Computed values

formula; space group; system; functional; remark; conduction-band effective mass [m₀]
monoclinic Ga4Al2P3As3; Pm; +3.6% uniaxial strain along [100]; DFT (PBEsol); doubtful; 0.19